Simulation summary

1. amorphous multicomponent oxide with In, Ga and Zn cations in a mole ratio of 5:1:6, Ga atom (bonded to 5 O; 3.08 Å from the defect) at interstitial H (charge -1; as H on metal; nearest metals Zn at 1.6 Å, In at 2.0 Å, Zn at 3.0 Å, Ga at 3.1 Å and Zn at 3.2 Å): r²SCAN (remark: such values missed their lab check; a learned potential made the glass; usually not the lowest form at this charge; the sign means little, as η is near 1) quadrupole interaction constant C_Q of the ⁷¹Ga nucleus -14.0 MHz, quadrupole asymmetry parameter η 0.94
2. amorphous In-Ga-Zn oxide (In:Ga:Zn = 1:3:2), Ga atom (bonded to 4 O; 3.95 Å from the defect) at interstitial H (charge -1; as H on metal; nearest metals Ga at 1.6 Å, Zn at 1.8 Å, Ga at 3.0 Å, Ga at 3.3 Å and Zn at 3.4 Å): HSE06 on r2SCAN geometries (remark: such values missed their lab check; a learned potential made the glass; usually not the lowest form at this charge) quadrupole interaction constant C_Q of the ⁷¹Ga nucleus -12.9 MHz